Relaxed structures from a DFT study of interstitial O near the interface of Al2O3 on cation-terminated In0.5Ga0.5As(001)

They can include metastable forms and reference structures, such as a clean host or a free molecule. Learned potentials proposed many of the starting structures, and made any amorphous part.

A periodic cell (Al58As48Ga28H2In28O99), relaxed in r2SCAN:
263
Lattice="11.849 0 0 0 11.7451 0 0.4268 0.5867 31.418" pbc="T T T"
In 0.489 0.146 0.036
Ga 2.726 3.332 0.242
O 7.8 10.526 0.173
In 11.38 6.578 0.269
O 8.311 1.817 0.489
In 5.944 11.564 0.477
Ga 2.821 9.08 0.838
Ga 8.957 9.261 0.881
As 4.404 4.802 1.496
As 10.228 4.686 1.68
As 1.707 1.67 1.814
As 1.476 7.409 1.842
As 7.531 7.453 1.781
As 7.344 1.466 1.926
As 10.527 10.798 1.877
As 4.293 10.47 2.085
In 11.877 3.167 3.112
In 5.857 3.322 3.113
Ga 3.076 6.06 3.201
Ga 8.869 6.057 3.274
In 5.97 8.891 3.337
In 11.891 9.111 3.309
Ga 8.982 0.228 3.353
Ga 2.966 0.318 3.416
As 1.672 4.585 4.634
As 4.446 1.766 4.727
As 10.295 1.795 4.73
As 7.515 4.609 4.723
As 10.296 7.543 4.695
As 7.602 10.433 4.724
As 4.303 7.534 4.778
As 1.651 10.516 4.815
In 0.1 6.092 6.124
In 6.02 0.222 6.165
In 11.874 0.286 6.195
Ga 3.022 3.177 6.173
Ga 8.923 3.196 6.2
In 5.969 6.099 6.211
Ga 8.95 8.995 6.197
Ga 3.008 9.057 6.247
As 10.322 4.661 7.629
As 10.296 10.511 7.636
As 1.662 1.727 7.654
As 7.589 1.702 7.66
As 4.369 4.631 7.662
As 1.642 7.57 7.661
As 7.571 7.578 7.673
As 4.404 10.531 7.658
Ga 8.957 0.233 9.116
Ga 3.031 0.257 9.107
In 5.991 3.181 9.122
In 11.906 3.191 9.12
Ga 3.024 6.113 9.107
Ga 8.969 6.122 9.101
In 5.985 9.064 9.14
In 11.89 9.055 9.112
As 4.392 1.72 10.583
As 10.328 1.698 10.587
As 1.645 4.688 10.576
As 7.606 4.672 10.568
As 4.4 7.553 10.582
As 10.323 7.567 10.593
As 1.645 10.536 10.555
As 7.599 10.523 10.592
In 6.041 0.297 12.045
Ga 3.021 3.222 12
Ga 8.982 3.216 12.019
Ga 2.994 9.031 11.974
Ga 8.952 9.029 12.038
In 11.928 0.243 12.082
In 6.038 6.134 12.082
In 11.931 6.136 12.102
As 4.385 10.496 13.359
As 1.647 1.817 13.484
As 7.625 1.81 13.5
As 4.405 4.648 13.489
As 10.306 10.476 13.502
As 10.351 4.631 13.554
As 1.661 7.645 13.557
As 7.645 7.581 13.582
Ga 3.071 0.275 14.74
Ga 8.994 0.295 14.888
Ga 3.054 6.124 14.93
In 5.986 9.142 14.895
In 5.966 3.197 15.012
In 11.934 3.218 15.111
Ga 9.016 6.064 15.065
In 11.805 8.995 15.071
As 1.609 10.712 16.198
As 4.498 1.469 16.325
As 7.463 10.773 16.297
As 4.503 7.565 16.374
As 10.374 1.58 16.495
As 7.644 4.548 16.524
As 1.774 4.719 16.483
As 10.381 7.439 16.68
Ga 2.916 9.072 17.39
Ga 8.773 9.131 17.484
Ga 3.088 2.926 17.617
In 6.433 6.464 17.782
In 0.447 0.5 18.013
Ga 8.891 2.836 17.991
O 1.542 8.022 18.133
In 6.103 0.413 18.27
In 0.509 6.21 18.295
O 7.393 8.185 18.377
O 1.64 2.142 18.573
O 7.869 1.515 18.914
O 4.364 3.355 18.923
H 9.666 3.724 19.001
O 2.839 10.048 19.065
O 8.774 10.192 19.102
O 3.403 6.048 19.489
O 4.361 0.729 19.586
Al 1.381 9.01 19.567
Al 7.249 9.326 19.742
O 5.755 10.278 19.655
O 0.764 4.651 19.752
Al 4.611 4.863 19.766
O 6.104 5.853 19.776
O 11.53 9.364 19.807
O 11.697 11.788 19.946
Al 1.188 2.981 20.057
Al 10.223 10.673 20.107
Al 4.069 10.813 20.123
O 11.833 6.989 20.453
Al 4.413 2.272 20.562
Al 8.05 1.505 20.733
O 11.503 2.531 20.802
O 6.314 2.236 20.886
O 2.305 8.347 20.924
Al 3.142 6.842 20.974
O 9.614 0.523 21.096
O 2.641 2.957 21.069
Al 0.506 5.543 21.235
O 7.238 8.242 21.177
Al 6.243 6.744 21.339
Al 11.048 8.372 21.315
O 4.792 4.054 21.356
O 9.634 9.573 21.391
O 8.609 3.128 21.484
Al 11.468 0.876 21.615
O 3.235 10.646 21.775
Al 10.338 3.316 21.927
Al 6.755 3.723 21.893
O 7.387 11.959 21.91
O 2.171 5.691 21.975
O 4.596 6.959 21.962
O 4.348 1.226 22.16
O 11.005 4.939 22.216
O 6.971 5.472 22.341
O 1.296 0.953 22.368
Al 3.12 4.107 22.414
O 9.941 7.423 22.447
Al 2.202 9.276 22.442
Al 8.541 8.587 22.474
O 0.383 9.084 22.5
Al 6.028 1.122 22.601
Al 9.024 11.529 22.791
Al 2.917 12.126 22.804
O 10.907 11.474 23.008
O 11.057 2.349 23.233
O 6.566 2.731 23.346
Al 10.324 6.063 23.469
O 1.657 3.775 23.582
O 2.933 8.132 23.608
O 8.598 9.999 23.646
O 4.21 4.776 23.679
Al 1.091 2.089 23.77
Al 3.859 6.589 23.784
O 7.652 7.724 23.81
Al 11.855 10.26 23.793
O 8.883 1.198 23.944
Al 7.304 6.028 24.029
O 1.843 10.368 24.039
O 8.991 5.213 24.216
O 2.848 1.308 24.343
O 6.217 0.497 24.369
O 11.803 6.392 24.415
Al 7.377 1.815 24.593
Al 1.239 5.142 24.697
O 5.342 6.847 24.7
Al 10.362 1.711 24.887
Al 2.453 9.015 25.068
Al 8.224 8.974 25.072
O 12.141 1.471 25.211
Al 5.089 4.652 25.219
O 6.844 4.81 25.227
O 2.683 5.98 25.223
O 11.07 9.593 25.215
O 6.405 9.577 25.371
O 9.522 7.605 25.524
Al 8.587 4.178 25.685
Al 11.452 7.804 25.675
O 10.29 3.394 25.758
Al 6.137 11.255 25.842
Al 3.751 1.471 25.863
O 4.683 3.035 25.946
Al 5.445 8.192 25.865
O 7.879 2.556 26.06
O 1.293 8.348 26.183
O 3.777 8.787 26.189
O 9.799 0.534 26.275
O 1.096 4.329 26.273
O 4.626 11.814 26.529
O 8.636 9.74 26.667
Al 10.334 10.537 26.679
Al 0.796 1.072 26.817
O 4.581 5.375 26.876
Al 2.67 5.131 26.996
O 11.182 6.616 27.032
Al 9.417 6.703 27.032
O 12.146 11.2 27.043
O 2.454 1.498 27.104
Al 11.479 3.699 27.061
O 6.61 7.509 27.062
O 8.764 5.094 27.216
O 7.003 12.079 27.202
Al 8.512 1.316 27.366
Al 2.646 8.127 27.567
Al 4.909 3.677 27.719
O 11.62 2.105 27.839
O 1.965 6.485 27.95
Al 7.658 8.895 28.01
Al 5.642 6.357 28.099
O 3.154 3.829 28.189
O 10.857 9.493 28.206
Al 5.464 12.098 28.343
O 4.968 2.098 28.444
Al 12.155 6.256 28.424
O 8.889 7.515 28.44
O 4.204 7.578 28.38
O 6.061 9.745 28.421
O 8.9 2.733 28.502
O 6.316 4.636 28.452
O 11.835 4.54 28.644
Al 0.404 10.452 28.605
Al 3.149 1.952 28.734
Al 8.071 4.272 28.682
O 1.999 9.55 28.662
O 9.268 12.12 28.849
O 3.764 11.905 29.145
Al 10.606 1.486 29.207
Al 10.006 8.516 29.444
Al 5.214 8.584 29.414
O 8.468 9.568 29.481
O 6.215 7.14 29.726
O 11.464 7.218 29.664
O 11.787 11.816 29.699
Al 3.053 10.485 29.756
Al 8.124 11.219 29.823
O 6.538 12.038 29.84
O 1.812 2.14 29.9
Al 0.765 3.572 29.951
O 8.421 4.879 30.354
O 11.04 2.758 30.488
O 4.187 9.374 30.585
H 4.199 3.245 30.715
O 1.576 4.679 31.037
O 10.412 8.785 31.19
O 2.123 10.765 31.223
Ga 9.676 3.835 31.344
In 7.017 6.253 31.4

A periodic cell (Al58As48Ga28H2In28O99, charge +1, net moment 1 μB), relaxed in r2SCAN:
263
Lattice="11.849 0 0 0 11.7451 0 0.4268 0.5867 31.418" pbc="T T T"
In 0.49 0.15 0.017
Ga 2.718 3.329 0.228
O 7.798 10.53 0.17
In 11.388 6.575 0.258
O 8.298 1.83 0.496
In 5.935 11.56 0.464
Ga 2.824 9.082 0.831
Ga 8.956 9.261 0.866
As 4.404 4.799 1.491
As 10.232 4.689 1.676
As 1.707 1.666 1.808
As 1.48 7.408 1.839
As 7.535 7.45 1.771
As 7.341 1.458 1.926
As 10.525 10.8 1.869
As 4.293 10.472 2.088
In 11.879 3.167 3.099
In 5.851 3.323 3.111
Ga 3.078 6.059 3.198
Ga 8.872 6.057 3.265
In 5.976 8.889 3.323
In 11.89 9.112 3.296
Ga 8.991 0.227 3.356
Ga 2.962 0.319 3.413
As 1.67 4.585 4.629
As 4.441 1.771 4.725
As 10.298 1.802 4.726
As 7.518 4.607 4.715
As 10.293 7.549 4.687
As 7.602 10.433 4.718
As 4.305 7.539 4.77
As 1.65 10.512 4.809
In 0.095 6.093 6.118
In 6.016 0.223 6.16
In 11.875 0.288 6.19
Ga 3.018 3.183 6.179
Ga 8.921 3.198 6.204
In 5.968 6.103 6.205
Ga 8.953 8.998 6.2
Ga 3.008 9.057 6.25
As 10.323 4.664 7.626
As 10.298 10.515 7.633
As 1.663 1.724 7.65
As 7.589 1.698 7.656
As 4.371 4.637 7.658
As 1.641 7.565 7.655
As 7.574 7.575 7.666
As 4.404 10.533 7.655
Ga 8.959 0.235 9.125
Ga 3.031 0.258 9.117
In 5.992 3.183 9.123
In 11.907 3.193 9.121
Ga 3.023 6.115 9.117
Ga 8.97 6.123 9.111
In 5.985 9.063 9.14
In 11.891 9.054 9.113
As 4.394 1.724 10.581
As 10.331 1.703 10.586
As 1.645 4.686 10.575
As 7.606 4.671 10.566
As 4.401 7.557 10.581
As 10.326 7.57 10.592
As 1.644 10.534 10.554
As 7.6 10.519 10.59
Ga 3.022 3.223 12.013
Ga 8.984 3.219 12.03
Ga 2.992 9.032 11.986
In 11.928 0.245 12.09
In 6.041 0.298 12.051
In 6.039 6.136 12.089
In 11.931 6.136 12.112
Ga 8.953 9.032 12.051
As 4.385 10.499 13.358
As 1.647 1.818 13.485
As 7.625 1.81 13.498
As 4.406 4.652 13.491
As 10.309 10.478 13.505
As 10.352 4.634 13.557
As 1.661 7.644 13.559
As 7.647 7.58 13.582
Ga 3.073 0.278 14.751
Ga 8.995 0.299 14.9
Ga 3.056 6.126 14.945
In 5.986 9.145 14.902
In 5.97 3.201 15.021
In 11.934 3.219 15.124
Ga 9.019 6.069 15.081
In 11.806 8.996 15.084
As 1.609 10.715 16.2
As 4.503 1.473 16.325
As 7.458 10.779 16.296
As 4.505 7.569 16.377
As 10.377 1.581 16.499
As 7.646 4.551 16.529
As 1.773 4.719 16.487
As 10.384 7.443 16.686
Ga 2.917 9.075 17.397
Ga 8.772 9.137 17.492
Ga 3.09 2.924 17.627
In 6.434 6.468 17.793
In 0.451 0.496 18.026
Ga 8.893 2.835 18.002
O 1.54 8.029 18.129
In 6.103 0.415 18.29
In 0.521 6.212 18.316
O 7.391 8.192 18.377
O 1.639 2.144 18.573
O 7.872 1.513 18.915
O 4.367 3.357 18.921
H 9.669 3.733 19
O 2.838 10.052 19.064
O 8.771 10.2 19.101
O 3.398 6.048 19.487
O 4.354 0.732 19.581
Al 1.378 9.014 19.569
Al 7.249 9.331 19.748
O 5.756 10.288 19.652
O 0.766 4.649 19.756
Al 4.608 4.864 19.77
O 6.1 5.856 19.776
O 11.526 9.364 19.802
O 11.698 11.788 19.952
Al 1.187 2.978 20.063
Al 10.222 10.676 20.113
Al 4.066 10.817 20.127
O 11.835 6.987 20.449
Al 4.413 2.272 20.567
Al 8.05 1.503 20.74
O 11.498 2.531 20.798
O 6.313 2.233 20.882
O 2.304 8.347 20.921
Al 3.14 6.842 20.975
O 9.612 0.522 21.098
O 2.643 2.956 21.069
Al 0.506 5.542 21.24
O 7.234 8.243 21.177
Al 6.242 6.744 21.344
Al 11.045 8.371 21.314
O 4.793 4.052 21.356
O 9.63 9.569 21.387
O 8.607 3.128 21.482
Al 11.464 0.882 21.628
O 3.234 10.643 21.773
Al 10.336 3.317 21.926
Al 6.752 3.72 21.893
O 7.384 11.956 21.91
O 2.171 5.691 21.975
O 4.594 6.957 21.962
O 4.347 1.218 22.157
O 11.004 4.938 22.217
O 6.97 5.47 22.34
O 1.296 0.952 22.368
Al 3.118 4.107 22.417
O 9.941 7.421 22.444
Al 2.201 9.274 22.442
Al 8.54 8.585 22.475
O 0.382 9.084 22.495
Al 6.026 1.116 22.605
Al 9.021 11.528 22.796
Al 2.915 12.121 22.807
O 10.903 11.471 23.011
O 11.056 2.34 23.224
O 6.563 2.728 23.345
Al 10.323 6.064 23.471
O 1.654 3.775 23.581
O 2.931 8.13 23.607
O 8.597 9.996 23.647
O 4.21 4.775 23.678
Al 1.095 2.088 23.772
Al 3.858 6.587 23.785
O 7.65 7.72 23.809
Al 11.855 10.257 23.792
O 8.878 1.199 23.945
Al 7.306 6.024 24.028
O 1.843 10.368 24.035
O 8.991 5.21 24.213
O 2.848 1.309 24.342
O 6.214 0.496 24.371
O 11.804 6.393 24.413
Al 7.373 1.816 24.597
Al 1.239 5.142 24.698
O 5.341 6.841 24.702
Al 10.362 1.706 24.884
Al 2.454 9.015 25.068
Al 8.223 8.971 25.072
O 12.14 1.473 25.209
Al 5.089 4.654 25.218
O 6.845 4.806 25.226
O 2.684 5.977 25.225
O 11.07 9.589 25.214
O 6.406 9.574 25.372
O 9.521 7.601 25.52
Al 8.588 4.175 25.682
Al 11.454 7.803 25.672
O 10.289 3.39 25.753
Al 6.135 11.251 25.842
Al 3.751 1.471 25.862
O 4.683 3.035 25.947
Al 5.445 8.188 25.865
O 7.877 2.554 26.066
O 1.294 8.348 26.182
O 3.778 8.786 26.189
O 9.799 0.531 26.273
O 1.095 4.329 26.274
O 4.625 11.813 26.531
O 8.637 9.735 26.669
Al 10.335 10.534 26.677
Al 0.796 1.072 26.816
O 4.583 5.373 26.879
Al 2.671 5.13 26.996
O 11.182 6.615 27.028
Al 9.417 6.7 27.029
O 12.145 11.2 27.039
O 2.454 1.498 27.104
Al 11.477 3.698 27.055
O 6.61 7.507 27.063
O 8.77 5.088 27.214
O 7.001 12.075 27.201
Al 8.511 1.309 27.361
Al 2.646 8.125 27.564
Al 4.911 3.676 27.718
O 11.623 2.107 27.84
O 1.966 6.483 27.951
Al 7.659 8.89 28.009
Al 5.642 6.354 28.098
O 3.154 3.828 28.192
O 10.857 9.491 28.206
Al 5.46 12.098 28.337
O 4.968 2.098 28.446
Al 12.156 6.254 28.417
O 8.89 7.509 28.44
O 4.204 7.578 28.381
O 6.066 9.743 28.426
O 8.918 2.726 28.506
O 6.322 4.633 28.453
O 11.829 4.54 28.642
Al 0.402 10.453 28.602
Al 3.149 1.954 28.73
Al 8.077 4.265 28.676
O 1.997 9.549 28.662
O 9.263 12.112 28.844
O 3.762 11.907 29.147
Al 10.589 1.496 29.196
Al 10.009 8.512 29.44
Al 5.214 8.583 29.412
O 8.469 9.559 29.488
O 6.212 7.136 29.728
O 11.465 7.214 29.66
O 11.781 11.82 29.694
Al 3.051 10.485 29.752
Al 8.119 11.212 29.815
O 6.535 12.038 29.836
O 1.818 2.145 29.905
Al 0.761 3.571 29.943
O 8.426 4.875 30.352
O 11.039 2.756 30.491
O 4.189 9.376 30.586
H 4.209 3.255 30.716
O 1.564 4.677 31.041
O 10.419 8.782 31.19
O 2.123 10.767 31.224
Ga 9.68 3.835 31.338
In 7.024 6.247 31.387

A periodic cell (Al58As48Ga28H2In28O99, charge -2), relaxed in r2SCAN:
263
Lattice="11.849 0 0 0 11.7451 0 0.4268 0.5867 31.418" pbc="T T T"
In 0.471 0.13 0.066
Ga 9.145 3.134 0.117
O 7.984 10.696 0.123
In 11.107 6.725 0.222
Ga 2.762 3.419 0.309
In 6.181 0.075 0.465
Ga 9.152 9.417 0.827
Ga 2.893 9.138 0.87
As 4.448 4.983 1.436
As 7.65 1.858 1.693
As 10.315 4.701 1.715
As 1.738 1.703 1.824
As 1.464 7.445 1.785
As 7.637 7.647 1.793
As 4.442 10.627 1.994
As 10.625 10.908 1.996
In 5.882 3.415 2.976
In 0.107 3.226 3.143
Ga 3.077 6.107 3.135
Ga 8.913 6.126 3.233
Ga 9.019 0.443 3.275
In 6.043 9.021 3.323
In 0.143 9.134 3.315
Ga 3.047 0.377 3.379
As 4.498 1.874 4.685
As 1.706 4.682 4.668
As 7.524 4.679 4.68
As 4.331 7.632 4.724
As 10.326 7.627 4.699
As 7.651 10.613 4.686
As 10.336 1.897 4.763
As 1.726 10.587 4.812
In 6.048 0.34 6.136
Ga 3.068 3.257 6.145
In 0.118 6.178 6.124
In 5.983 6.189 6.144
Ga 8.983 9.121 6.142
In 11.915 0.342 6.163
Ga 8.934 3.303 6.182
Ga 3.07 9.121 6.229
As 1.698 1.794 7.638
As 10.34 4.746 7.639
As 7.598 7.665 7.626
As 10.333 10.588 7.638
As 7.618 1.792 7.668
As 4.409 4.717 7.651
As 1.684 7.643 7.664
As 4.448 10.619 7.651
Ga 3.055 0.321 9.091
Ga 8.982 0.307 9.101
In 6.01 3.26 9.112
In 11.929 3.251 9.092
Ga 3.05 6.174 9.096
Ga 8.979 6.211 9.08
In 6.014 9.127 9.109
In 11.917 9.114 9.098
As 4.411 1.787 10.582
As 10.352 1.766 10.589
As 1.666 4.74 10.574
As 7.626 4.745 10.57
As 4.425 7.619 10.578
As 10.341 7.635 10.595
As 1.667 10.596 10.558
As 7.623 10.58 10.587
In 6.051 0.344 12.028
Ga 3.031 3.27 12
Ga 8.994 3.274 12.013
Ga 3.008 9.08 11.968
Ga 8.965 9.086 12.037
In 11.938 0.294 12.074
In 6.046 6.19 12.078
In 11.939 6.181 12.089
As 4.398 10.542 13.362
As 1.659 1.857 13.494
As 7.634 1.853 13.498
As 4.414 4.696 13.497
As 10.318 10.526 13.513
As 10.362 4.68 13.562
As 7.658 7.626 13.591
As 1.67 7.683 13.56
Ga 3.076 0.306 14.748
Ga 8.992 0.333 14.894
Ga 3.052 6.157 14.939
In 5.987 9.174 14.897
In 5.968 3.229 15.011
In 11.934 3.25 15.113
Ga 9.022 6.105 15.074
In 11.808 9.023 15.073
As 1.613 10.733 16.212
As 4.503 1.497 16.333
As 7.465 10.796 16.308
As 4.503 7.595 16.385
As 10.373 1.614 16.506
As 7.648 4.571 16.533
As 1.774 4.742 16.499
As 10.391 7.464 16.696
Ga 2.906 9.085 17.408
Ga 8.767 9.142 17.492
Ga 3.072 2.932 17.626
In 6.418 6.471 17.796
In 0.425 0.504 18.024
Ga 8.884 2.853 18.011
O 1.538 8.03 18.153
In 6.097 0.418 18.281
In 0.516 6.208 18.334
O 7.39 8.189 18.385
O 1.625 2.143 18.581
O 7.871 1.515 18.922
O 4.348 3.347 18.934
H 9.645 3.742 19.028
O 2.834 10.045 19.092
O 8.766 10.193 19.113
O 3.367 6.025 19.508
O 4.349 0.715 19.59
Al 1.38 9.013 19.592
O 5.748 10.266 19.674
O 0.74 4.628 19.778
Al 4.588 4.851 19.785
O 6.075 5.849 19.783
Al 7.245 9.317 19.761
O 11.528 9.347 19.835
O 11.686 11.775 19.956
Al 1.168 2.96 20.078
Al 10.217 10.654 20.128
Al 4.067 10.803 20.15
O 11.813 6.958 20.469
Al 4.402 2.257 20.572
Al 8.043 1.482 20.745
O 11.484 2.509 20.824
O 6.303 2.213 20.884
O 2.287 8.326 20.947
Al 3.111 6.813 21
O 9.602 0.493 21.109
O 2.625 2.926 21.081
O 7.217 8.214 21.182
Al 0.472 5.512 21.268
Al 11.034 8.344 21.335
O 4.775 4.025 21.363
Al 6.22 6.719 21.361
O 9.61 9.531 21.386
O 8.597 3.097 21.504
Al 11.451 0.855 21.651
O 3.226 10.614 21.799
Al 6.735 3.688 21.912
O 7.369 11.921 21.895
Al 10.323 3.287 21.965
O 2.145 5.655 21.994
O 4.57 6.921 21.973
O 4.336 1.192 22.157
O 10.976 4.912 22.252
O 1.282 0.915 22.384
Al 3.087 4.066 22.44
O 6.945 5.437 22.35
O 9.926 7.389 22.456
Al 8.523 8.545 22.481
O 0.363 9.048 22.521
Al 2.182 9.245 22.479
Al 6.014 1.075 22.607
Al 9.005 11.488 22.802
Al 2.906 12.101 22.816
O 10.887 11.419 23.011
O 11.048 2.287 23.246
O 6.546 2.682 23.351
Al 10.287 6.049 23.52
O 1.624 3.726 23.597
O 2.91 8.088 23.629
O 8.57 9.955 23.643
O 4.194 4.72 23.688
Al 1.082 2.03 23.817
Al 3.823 6.533 23.813
O 7.635 7.673 23.805
Al 11.826 10.214 23.831
O 8.863 1.165 23.93
Al 7.257 5.987 24.053
O 1.817 10.317 24.068
O 8.956 5.161 24.226
O 2.828 1.28 24.348
O 11.785 6.35 24.435
O 6.203 12.182 24.351
Al 7.354 1.757 24.601
Al 1.202 5.09 24.727
O 5.326 6.798 24.689
Al 10.343 1.649 24.91
Al 8.186 8.927 25.075
Al 2.419 8.957 25.105
O 12.12 1.371 25.235
Al 5.064 4.587 25.239
O 6.818 4.752 25.238
O 2.659 5.921 25.215
O 11.037 9.544 25.241
O 6.351 9.52 25.327
O 9.513 7.531 25.505
Al 8.572 4.116 25.696
Al 11.427 7.76 25.724
O 10.284 3.341 25.76
Al 6.09 11.19 25.83
Al 3.708 1.418 25.893
O 4.659 2.972 25.95
Al 5.4 8.144 25.867
O 7.864 2.499 26.058
O 1.258 8.297 26.212
O 3.739 8.719 26.217
O 9.764 12.21 26.243
O 1.075 4.264 26.293
O 4.574 11.742 26.494
O 8.564 9.705 26.649
Al 10.286 10.472 26.741
Al 0.741 0.985 26.876
O 4.557 5.319 26.878
Al 2.659 5.061 27.013
O 11.165 6.524 27.048
Al 9.403 6.624 27.026
O 6.551 7.461 27.041
O 2.404 1.442 27.116
Al 11.452 3.663 27.101
O 8.767 5 27.242
O 12.072 11.126 27.15
O 6.956 12.027 27.168
Al 8.485 1.216 27.346
Al 2.604 8.078 27.629
Al 4.898 3.609 27.736
O 11.563 2.059 27.855
O 1.961 6.41 27.929
Al 7.61 8.839 28.002
Al 5.623 6.312 28.117
O 3.148 3.76 28.191
O 10.713 9.421 28.22
O 8.822 7.499 28.341
O 4.947 2.018 28.435
O 6.31 4.573 28.425
O 4.174 7.526 28.419
O 5.987 9.735 28.364
Al 5.442 11.999 28.361
O 8.872 2.596 28.497
Al 12.161 6.221 28.463
Al 8.05 4.137 28.695
O 11.802 4.497 28.696
O 1.936 9.501 28.703
Al 12.111 10.331 28.736
Al 3.113 1.897 28.753
O 9.261 11.989 28.776
O 3.731 11.85 29.128
Al 10.549 1.416 29.218
Al 5.195 8.562 29.417
O 11.704 7.385 29.602
Al 9.912 8.384 29.568
O 8.324 9.456 29.553
O 6.236 7.135 29.689
O 11.735 11.8 29.741
Al 3.003 10.447 29.768
Al 8.122 11.14 29.807
O 6.552 11.985 29.836
O 1.75 2.095 29.894
Al 0.699 3.523 30.034
O 8.344 4.58 30.396
O 10.926 2.675 30.567
O 4.176 9.363 30.582
H 4.173 3.257 30.753
O 9.501 7.122 30.857
O 10.766 9.297 31.024
O 1.556 4.611 31.081
In 7.59 6.544 31.143
O 2.155 10.799 31.263
